HSE06-D3(BJ)//r²SCAN+rVV10 predicts that the reaction Ge2H6(g) → GeH3* + GeH3* (dissociative adsorption) at two bonded surface atoms (bare Si and bare Si) on otherwise H-covered Si(110) (1.25 nm² cell) (remark: r2SCAN+rVV10 missed its lab check on barriers) has an activation barrier relative to the adsorbed state of 0.46 eV, a transition-state energy relative to the separated reactants of -0.23 eV and an overall barrier height, largest energy difference between any state and a later, higher one of 0.46 eV. ωB97M-V//r²SCAN+rVV10 gives the etch step (*NH)3SiF + H2O(g) → (*NH)2SiF(OH) + *NH2 (H2O breaking the Si-N back bond; NH in place of three of the site's O neighbours) on hydroxylated low-cristobalite SiO2(101) with 4.9 non-geminal silanols per nm² (surface area of 1.63 nm² per cell) (remark: r2SCAN+rVV10 missed its lab check on barriers) an activation barrier relative to the adsorbed state of 1.61 eV, a transition-state energy relative to the separated reactants of 0.94 eV and a transition-state energy relative to the final state, ETS − EFS of 1.00 eV.